DFT results

We ran r²SCAN on rhombohedral Al7La6 (R-3m) and found that its bulk resistivity times mean free path along the axis where the product is largest is 37.7 ×10⁻¹⁶ Ω m² and its spin polarization of the current is -1 %.
We ran r²SCAN on VNiPt4 (C2/m) and found that its bulk resistivity times mean free path along the axis where the product is largest is 11.3 ×10⁻¹⁶ Ω m² and its spin polarization of the current is 7 %.
We ran r²SCAN on Pd5CuZn4 (P4/mmm) and found that its bulk resistivity times mean free path along the axis where the product is largest is 18.6 ×10⁻¹⁶ Ω m².
When tetragonal Hf3NiRu2 (P4/mmm) is calculated with r²SCAN, the bulk resistivity times mean free path along the axis where the product is largest is 23.1 ×10⁻¹⁶ Ω m².
When tetragonal Os2Si2Sm (I4/mmm) is calculated with r²SCAN, the bulk resistivity times mean free path along the axis where the product is largest is 15.7 ×10⁻¹⁶ Ω m².
We ran r²SCAN on hexagonal GeNi6Sn (P-6m2) and found that its bulk resistivity times mean free path along the axis where the product is largest is 19.9 ×10⁻¹⁶ Ω m².
We ran r²SCAN on rhombohedral Au4MgSn2Sr (R-3m) and found that its bulk resistivity times mean free path along the axis where the product is largest is 43.2 ×10⁻¹⁶ Ω m².
When tetragonal BaRuSi (P4/nmm) is calculated with r²SCAN, the bulk resistivity times mean free path along the axis where the product is largest is 67.7 ×10⁻¹⁶ Ω m².